The fluorine interstitial (Fᵢ) in 4H-SiC in P6₃mc, No. 186 (4H phase, defects with charge -1, ignoring phonon scattering by free carriers, mean over crystal directions) was studied in PBEsol (partly with r²SCAN force constants) + T-matrix and Boltzmann transport (remark: the same calculation in r2SCAN missed its lab check on dopants that give free carriers; the defect's scattering is probably a little low; from a small supercell, whose images affect the defect strongly), where its defect density threshold for 10% suppression of κph at T = 300 K equals 1.9e+19 cm^-3 and its defect density threshold for 50% suppression of κph at T = 300 K equals 2.8e+20 cm^-3.
Within HSE06 (partly with r²SCAN force constants) + T-matrix and Boltzmann transport, a nitrogen-for-phosphorus substitution (N_P) in zinc-blende BP in F-43m, No. 216 (zero net charge) (remark: the same calculation in r2SCAN missed its lab check) is found to have a defect density threshold for 10% suppression of κph at T = 300 K of 2.6e+19 cm^-3 and a defect density threshold for 50% suppression of κph at T = 300 K of 4.4e+20 cm^-3.
Si on Ga's site in zinc-blende GaSb in F-43m (charge +1, no free-carrier scattering) was studied in HSE06 (partly with r²SCAN force constants) + T-matrix and Boltzmann transport (remark: the same calculation in r2SCAN missed its lab check on dopants that give free carriers; the defect's scattering is probably a little low), where its defect density threshold for 10% suppression of κph at T = 300 K equals 6e+19 cm^-3.
Within HSE06 (partly with r²SCAN force constants) + T-matrix and Boltzmann transport, an antimony-for-beryllium substitution (Sb_Be) in wurtzite BeO in P6₃mc, No. 186 (defects of charge +1, no scattering by free electrons or holes, mean over crystal directions) (remark: the same calculation in r2SCAN missed its lab check on dopants that give free carriers; the defect's scattering is probably a little low) is found to have a defect density threshold for 10% suppression of κph at T = 300 K of 3.5e+18 cm^-3 and a defect density threshold for 50% suppression of κph at T = 300 K of 4e+19 cm^-3.
Within PBEsol (partly with r²SCAN force constants) + T-matrix and Boltzmann transport, S on N's site in wurtzite AlN in P63mc (charge +1, no free-carrier scattering, averaged over directions) (remark: the same calculation in r2SCAN missed its lab check on dopants that give free carriers; the defect's scattering is probably a little low) is found to have a defect density threshold for 10% suppression of κph at T = 300 K of 7.8e+18 cm^-3 and a defect density threshold for 50% suppression of κph at T = 300 K of 1.4e+20 cm^-3.
Within r²SCAN + T-matrix and Boltzmann transport, a hafnium-for-indium substitution (Hf_In) in zinc-blende InP in F-43m, No. 216 (+1 charge state, excluding phonon scattering by free carriers) (remark: this method missed its lab check on dopants that give free carriers; the defect's scattering is probably a little low) is found to have a defect density threshold for 10% suppression of κph at T = 300 K of 6.1e+18 cm^-3 and a defect density threshold for 50% suppression of κph at T = 300 K of 9.2e+19 cm^-3.
Within HSE06 (partly with r²SCAN force constants) + T-matrix and Boltzmann transport, a germanium-for-aluminum substitution (Ge_Al) in corundum (Al₂O₃) (defects of charge +1, no scattering by free electrons or holes, mean over crystal directions) (remark: the same calculation in r2SCAN missed its lab check on dopants that give free carriers; the defect's scattering is probably a little low) is found to have a defect density threshold for 10% suppression of κph at T = 300 K of 7.4e+19 cm^-3.
Sn on C's site in C in Fd-3m (neutral) was studied in PBEsol (partly with r²SCAN force constants) + T-matrix and Boltzmann transport (remark: the same calculation in r2SCAN missed its lab check; from a small supercell, whose images affect the defect strongly), where its defect density threshold for 10% suppression of κph at T = 300 K equals 1.2e+18 cm^-3 and its defect density threshold for 50% suppression of κph at T = 300 K equals 1.8e+19 cm^-3.
Within PBEsol (partly with r²SCAN force constants) + T-matrix and Boltzmann transport, the hydrogen interstitial (Hᵢ) in beta-Si₃N₄ (defects of charge +1, no scattering by free electrons or holes, mean over crystal directions) (remark: the same calculation in r2SCAN missed its lab check on dopants that give free carriers; the defect's scattering is probably a little low; this method makes the pure crystal's conductivity far too high; a defect's relative effect may be much too large) is found to have a defect density threshold for 10% suppression of κph at T = 300 K of 6.6e+19 cm^-3.
Within PBEsol (partly with r²SCAN force constants) + T-matrix and Boltzmann transport, Mg on Ge's site in zinc-blende GeSi in F-43m (ordered model, charge -2, no free-carrier scattering) (remark: the same calculation in r2SCAN missed its lab check on dopants that give free carriers; the change in the bonds probably reaches beyond the atoms calculated; the real, disordered material conducts heat much less well) is found to have a defect density threshold for 10% suppression of κph at T = 300 K of 3.3e+18 cm^-3 and a defect density threshold for 50% suppression of κph at T = 300 K of 5.7e+19 cm^-3.
Within PBEsol (partly with r²SCAN force constants) + T-matrix and Boltzmann transport, a phosphorus-for-nitrogen substitution (P_N) in wurtzite GaN in P6₃mc, No. 186 (neutral charge state, isotropic average) (remark: the same calculation in r2SCAN missed its lab check) is found to have a defect density threshold for 10% suppression of κph at T = 300 K of 1.6e+19 cm^-3 and a defect density threshold for 50% suppression of κph at T = 300 K of 2.9e+20 cm^-3.
Within PBEsol (partly with r²SCAN force constants) + T-matrix and Boltzmann transport, a substitutional magnesium atom (Mg_Ge) in α-Ge (-2 charge state, excluding phonon scattering by free carriers) (remark: the same calculation in r2SCAN missed its lab check on dopants that give free carriers; the host's gap nearly or wholly closes in this functional; sensitive to a small gap between the defect's levels) is found to have a defect density threshold for 10% suppression of κph at T = 300 K of 6.6e+18 cm^-3 and a defect density threshold for 50% suppression of κph at T = 300 K of 1.5e+20 cm^-3.